Ba2IrPdIn4 [Amm2]
functional: PET-OMat-S (machine-learned potential)
mean atomic volume: 27.5 A^3/atom

MgZrNi2 [P4/mmm], P4/mmm ordered phase, 67% dissimilar pairs
functional: EAM (force field)
mean atomic volume: 16.1 A^3/atom

In2O3 [C2/m], at a pressure of 2 GPa
functional: HLE16
theoretical VBM–CBM gap: 1.61 eV
experiment: In2O3 (cubic, Ia-3) at ambient pressure: band gap 2.8 eV

AgNiIn2 [P3m1], at a pressure of 8 GPa
functional: r²SCAN
lattice parameter a: 3.070 Å
lattice parameter c: 8.602 Å
density ρ: 9.371 g/cm3
avg. NN distance r_NN: 2.645 Å
minimum first-shell distance around Ni: 2.546 Å
longest Ni bond length in the first coordination shell: 2.600 Å

elpasolite Cs2KInF6 [Fm-3m]
functional: PET-OMat-S (machine-learned potential)
incompressibility: 30 GPa

Ca2ScPd4Ge3 [P-4m2]
functional: MACE-MPA-0 (machine-learned potential)
G_VRH: 22.73 GPa
Young's modulus (Voigt–Reuss–Hill average): 62.15 GPa
C11: 97.75 GPa
C12: 56.04 GPa
C13: 72.37 GPa
C33: 115.8 GPa

TaW2SiMo2 [I4/mmm]
functional: PET-OMat-S (machine-learned potential)
G_VRH: 70.11 GPa
Young's modulus (Voigt–Reuss–Hill average): 191.3 GPa
C11: 328.5 GPa
C12: 162.5 GPa
C13: 204.2 GPa
C33: 327.1 GPa

Xe [Fm-3m]
functional: mTASK
CBM effective mass: 0.47 m_0

Cu8AgAu [P2/m]
functional: HSE
remark: doubtful: it includes the strain energy of another functional's geometry
formation enthalpy: 0.06 eV per atom

In3Al2As2Sb3 [R3m], -2% equibiaxial strain in (0001)
functional: r²SCAN
E_strain: 8.531 meV per atom
mean in-plane stress (negative in compression): -2.300 GPa

C18H14O2Se2 [P-1], biaxially strained by +1.5% in the (010) plane, cell otherwise fixed
functional: GW (G0W0 from HSE06)
theoretical VBM–CBM gap: 2.33 eV

Zr3SiP [Cmcm]
functional: r²SCAN
incompressibility: 126 GPa

In3GaAs2Sb2 [Fmm2], +1.5% equibiaxial strain in (001)
functional: r2SCAN0
theoretical minimum vertical band gap: 1.062 eV

C18H12N4 [P-1], at a pressure of 0.5 GPa
functional: DD-r2SCANH
theoretical minimum vertical band gap: 2.886 eV

Mg4CdSnS6 [P2/m]
functional: MACE-MPA-0 (machine-learned potential)
mean atomic volume: 19.6 A^3/atom

CoPtNi2Al4 [P4mm]
functional: GGA-PBEsol
incompressibility: 183 GPa

AsSe [P21/c], -2% strain applied along the [010] axis
functional: HSE06+D3(BJ)
theoretical VBM–CBM gap: 1.78 eV
experiment: unstrained AsSe (amorphous): optical gap 1.55 eV (298 K, glass; edge at 15% transmission, 0.178 cm thick (absorption about 8 cm-1), optical transmission)

TiNbV2N4 [P4/mmm], -2% biaxial strain in the (110) plane
functional: PET-MAD-S 1.6 (machine-learned potential)
E_strain: 16.51 meV per atom
mean in-plane stress (negative in compression): -14.73 GPa

N2SeS2O2 [C2/c]
functional: r2SCAN+D3(BJ)
mean atomic volume: 17.4 A^3/atom

BaVCl6 [R-3], parallel spin alignment
functional: HSE
highest spin moment of any atom: 1.030 Bohr magnetons

C16H4F10N4 [P-1], at a pressure of 4 GPa
functional: r2SCAN+D3(BJ)
theoretical minimum vertical band gap: 2.131 eV

Lu2ScInN [P4/mmm]
functional: r²SCAN
incompressibility: 105 GPa

Sn2CdO2I2 [C2/m], lattice fixed to that of Pb2CdO2I2
functional: rVV10
G_VRH: 12.72 GPa
Young's modulus (Voigt–Reuss–Hill average): 32.56 GPa
ν_VRH: 0.279

Mg4SSe2Te [C2]
functional: N12
mean atomic volume: 26.3 A^3/atom

PtPd3Ni4 [I4/mmm]
functional: GGA-PBEsol
C13: 188.1 GPa
C33: 275.9 GPa
C44: 128.2 GPa
highest spin moment of any atom: 0.771 Bohr magnetons
ν_VRH: 0.322
polycrystalline P-wave velocity: 5.257 km/s

tetragonal BiOBr [P4/nmm], -1.5% biaxial strain in the (001) plane
functional: MN15
theoretical VBM–CBM gap: 4.86 eV
experiment: unstrained BiOBr (P4/nmm): band gap 2.75 eV (indirect)

Ti5Fe [Cmmm]
functional: HSE12s
mean atomic volume: 15.6 A^3/atom

high-temperature V3O5, at a pressure of 5 GPa
functional: r²SCAN
lattice parameter a: 9.967 Å
b-axis lattice constant: 4.945 Å
lattice parameter c: 6.963 Å
density ρ: 4.862 g/cm3
avg. NN distance r_NN: 1.891 Å
minimum first-shell distance around V: 1.816 Å
experiment: V3O5 (P2/c) at ambient pressure: density 4.73 g/cm³

Ag2SnSiTe4 [Ama2]
functional: optPBE-vdW
remark: doubtful: it includes the strain energy of another functional's geometry
formation enthalpy: 0.03 eV per atom

ordered Cd0.75Zn0.25Te [R3m]
functional: Stillinger-Weber (force field)
lowest zone-centre optic mode frequency (negative when imaginary): 34.43 1/cm

Zn3STe2 [P3m1]
functional: GW (G0W0 from PBE)
theoretical VBM–CBM gap: 1.22 eV

Sc5PdSi4 [P4/mmm]
functional: AM05
theoretical VBM–CBM gap: 0.00 eV